Calculated properties

At the r2SCAN meta-GGA level, a single Rh impurity atom in glassy SiOₓ with x = 1.75 (total charge +2, EF halfway between the band edges, sample mean over cells with the metal at each cell's lowest-energy site) (remark: not checked against measurements; the glass is a bond-switching model) shows a solution energy (against bulk Rh) of 5.85 eV and a solution energy (against a free Rh atom) of 0.45 eV.
According to RPBE on r2SCAN geometries, the Cd_{Si} defect in NiSi (space group No. 62) (remark: not checked against measurements) has a solution energy (against bulk Cd and bulk Si) of 1.52 eV.
At the PBEsol on r2SCAN geometries level, the Ge_{Al} defect in Al2Au (space group No. 225) (remark: not checked against measurements) shows a solution energy (against bulk Ge and bulk Al) of 0.82 eV.
According to optB86b-vdW on r2SCAN geometries, the Cd_{W} defect in WSi2 (space group No. 139) (rich limits from the elemental reference phases or the onset of spontaneous vacancy formation, neglecting secondary compound phases) (remark: not checked against measurements; may not be converged with the cell's size) has a solution energy (W-rich, Cd from bulk Cd) of 4.56 eV and a solution energy (Si-rich, Cd from bulk Cd) of 3.64 eV.
According to r2SCAN+rVV10 on r2SCAN geometries, Pt interstitial in a-HfO2 (total charge +2, EF halfway between the band edges, sample mean over cells with the metal at each cell's lowest-energy site) (remark: not checked against measurements; a learned potential made the glass; the glass settled further in some cells) has a solution energy (against bulk Pt) of 2.62 eV and a solution energy (against a free Pt atom) of -3.49 eV.
According to r2SCAN+rVV10, one H2O molecule in non-crystalline MgAl2O4 (lowest-energy interstitial site of one cell, centre 2.03 Å from the nearest pristine host atom, shortest contact with the host H···O 1.47 Å) (remark: not checked against measurements; a learned potential made the glass; bonds of the glass change; for the intact gas, which may also react with the glass) has a solution energy (from the free gas, negative if bound) of -0.63 eV and a zero-point correction to the solution energy of 0.14 eV.
At the RPBE on r2SCAN geometries level, the Mg_{Ta} defect in Ta2N (space group No. 162) (remark: not checked against measurements) shows a solution energy (against bulk Mg and bulk Ta) of 1.01 eV.
At the optB86b-vdW on r2SCAN geometries level, Cd on Ni's site in Ni2Al3 (space group P-3m1) (remark: not checked against measurements) shows a solution energy (against bulk Cd and bulk Ni) of 2.55 eV.
At the optB86b-vdW on r2SCAN geometries level, the Pd_{Al} defect in Al2Pt (space group No. 225) (remark: not checked against measurements) shows a solution energy (against bulk Pd and bulk Al) of 1.00 eV.
According to r2SCAN meta-GGA, an interstitial Mo atom in low-density a-SiO2 (total charge +1, EF halfway between the band edges, sample mean over cells with the metal at each cell's lowest-energy site) (remark: not checked against measurements; the glass is a bond-switching model) has a solution energy (against bulk Mo) of 4.30 eV and a solution energy (against a free Mo atom) of -1.32 eV.
At the rev-vdW-DF2 on r2SCAN+rVV10 geometries level, one He atom in amorphous In2O3 (at one cell's lowest site, centred 2.41 Å from the nearest atom of the undisturbed glass, closest contact He to O 2.50 Å) (remark: not checked against measurements; a learned potential made the glass) shows a solution energy (from the free gas, negative if bound) of 0.25 eV.
According to PBEsol on r2SCAN geometries, the Sc_{Ta} defect in TaN (space group No. 189) (lowest-energy inequivalent site, rich limits bounded by the elemental phases or spontaneous vacancy formation, competing compounds not considered) (remark: not checked against measurements; may not be converged with the cell's size) has a solution energy (Ta-rich, Sc from bulk Sc) of -1.86 eV and a solution energy (N-rich, Sc from bulk Sc) of -4.55 eV.
According to RPBE on r2SCAN geometries, Sc on Ti's site in Ti (space group P63/mmc) (remark: not checked against measurements) has a solution energy (against bulk Sc) of 0.25 eV.
At the RPBE on r2SCAN geometries level, Ir on Ta's site in Ta2C (space group P-3m1) (remark: not checked against measurements) shows a solution energy (against bulk Ir and bulk Ta) of 1.81 eV.
At the RPBE on r2SCAN geometries level, Be interstitial in a-Ta4N (relaxed from the largest voids, site-averaged) (remark: not checked against measurements; a learned potential made the glass) shows a solution energy (against bulk Be) of -0.69 eV.
According to PBEsol on r2SCAN geometries, an extra Re atom in amorphous WSi2 (relaxed from the largest voids, mean over sites) (remark: not checked against measurements; a learned potential made the glass) has a solution energy (against bulk Re) of -0.62 eV.
According to RPBE on rescaled r2SCAN geometries, C trapped at a vacancy of B in TaB2 (space group P6/mmm) (C next to 3 B, including the vacancy's formation, C taken from diamond, removed B referred to the pure element) (remark: not checked against measurements; the real crystal is probably full of vacancies, unlike this ideal one) has a solution energy (without zero-point energy) of 2.68 eV.
According to r2SCAN meta-GGA, the Os_{C} defect in NbC (space group No. 225) (rich limits from the elemental reference phases or the onset of spontaneous vacancy formation, neglecting secondary compound phases) (remark: not checked against measurements) has a solution energy (Nb-rich, Os from bulk Os) of 6.04 eV and a solution energy (C-rich, Os from bulk Os) of 6.10 eV.
At the PBEsol on r2SCAN geometries level, Sn on Si's site in IrSi (space group Pnma) (remark: not checked against measurements) shows a solution energy (against bulk Sn and bulk Si) of 1.51 eV.
According to r2SCAN+rVV10, one triplet O2 molecule in non-crystalline ZrSiO4 (lowest-energy solute site in one amorphous cell, centred 2.66 Å from the nearest atom of the solute-free host, minimum solute–host separation r(O–O) = 2.78 Å) (remark: not checked against measurements; a learned potential made the glass; bonds of the glass change; the search can miss sites where the gas takes an electron or reacts) has a solution energy (from the free gas, negative if bound) of -0.21 eV and a zero-point correction to the solution energy of 0.03 eV.
According to PBEsol on r2SCAN geometries, Mg on Zr's site in ZrC (space group Fm-3m) (remark: not checked against measurements) has a solution energy (against bulk Mg and bulk Zr) of 4.69 eV.
According to r2SCAN meta-GGA, an extra Ge atom in amorphous silicon oxycarbide with 9% C and no H (charge +2, Fermi level at mid-gap, mean over cells' lowest sites) (remark: not checked against measurements; the glass is a bond-switching model) has a solution energy (against bulk Ge) of 2.90 eV and a solution energy (against a free Ge atom) of -0.98 eV.
According to r2SCAN meta-GGA, the Ti_{Mo} defect in AlMo3 (space group No. 223) (rich limits from the elemental reference phases or the onset of spontaneous vacancy formation, neglecting secondary compound phases) (remark: not checked against measurements) has a solution energy (Mo-rich, Ti from bulk Ti) of -0.42 eV and a solution energy (Al-rich, Ti from bulk Ti) of -0.77 eV.
According to PBEsol on r2SCAN geometries, Li on Nb's site in Nb4N3 (space group I4/mmm) (the lowest of the inequivalent sites) (remark: not checked against measurements) has a solution energy (against bulk Li and bulk Nb) of 0.41 eV.
According to r2SCAN meta-GGA, the F_{i} defect in MoN (space group No. 62) (ground-state interstitial configuration, 3 Mo + 4 N nearest neighbours of F, N host atoms displaced from ideal positions, HF source with H2 by-product) (remark: not checked against measurements; the defect's cell may have distorted, which slightly raises its energy) has a solution energy (without zero-point energy) of 4.29 eV and a solution energy (with zero-point energy) of 4.26 eV.
At the RPBE on r2SCAN geometries level, the Sn_{Ni} defect in NiSi2 (space group No. 225) (remark: not checked against measurements) shows a solution energy (against bulk Sn and bulk Ni) of 4.80 eV.
At the r2SCAN+rVV10 on r2SCAN geometries level, Ni interstitial in a-GeS2 (charge 0 e, most stable site in each amorphous cell, cell-averaged) (remark: not checked against measurements; a learned potential made the glass; the guest binds to a flaw of the glass in some cells; the glass settled further in some cells) shows a solution energy (against bulk Ni) of -0.28 eV and a solution energy (against a free Ni atom) of -5.13 eV.
According to r2SCAN+rVV10 on r2SCAN geometries, an interstitial Ba in p-OSG (SiCOH), CH3/Si = 2/3 (total charge +1, EF halfway between the band edges, sample mean over cells with the metal at each cell's lowest-energy site) (remark: not checked against measurements; the glass is a bond-switching model) has a solution energy (against bulk Ba) of -0.94 eV and a solution energy (against a free Ba atom) of -3.14 eV.
At the optB86b-vdW on r2SCAN geometries level, the Y_{Hf} defect in HfN (space group No. 225) (rich limits from the elemental reference phases or the onset of spontaneous vacancy formation, neglecting secondary compound phases) (remark: not checked against measurements) shows a solution energy (Hf-rich, Y from bulk Y) of -0.41 eV and a solution energy (N-rich, Y from bulk Y) of -2.07 eV.
At the PBEsol on rescaled r2SCAN geometries level, the I_{i} defect in AlRu (space group No. 221) (I at its most stable position, relative to I2 gas) (remark: not checked against measurements; the lowest interstitial has a host atom off its site, which may take a high barrier to reach; the small cell strains the interstitial, raising its energy) shows a solution energy (without zero-point energy) of 7.76 eV and a solution energy (with zero-point energy from r2SCAN) of 7.79 eV.
At the r2SCAN+rVV10 on rescaled r2SCAN geometries level, the F_{i} defect in Au (space group No. 225) (preferred site, F with 4 Au nearest neighbors, HF as F source and H2 as by-product) (remark: not checked against measurements) shows a solution energy (without zero-point energy) of 2.66 eV and a solution energy (with zero-point energy from r2SCAN) of 2.60 eV.
At the r2SCAN meta-GGA level, the Ir_{Si} defect in RuSi (space group No. 221) (rich limits from the elemental reference phases or the onset of spontaneous vacancy formation, neglecting secondary compound phases) (remark: not checked against measurements) shows a solution energy (Ru-rich, Ir from bulk Ir) of 2.63 eV and a solution energy (Si-rich, Ir from bulk Ir) of 2.90 eV.